{"compound": "NbRh2Zn", "space_group": "I4/mmm", "method": "DFT-LDA", "mean density of states in a window of roughly ±0.2 eV centred on EF [states/eV per atom]": 0.378, "average vF [10⁵ m/s]": 5.572}
{"compound": "TiPt5P", "space_group": "P4/mmm", "system": "at the lattice parameters of ScPt5P", "method": "HSE06 hybrid DFT", "mean density of states in a window of roughly ±0.2 eV centred on EF [states/eV per atom]": 0.412}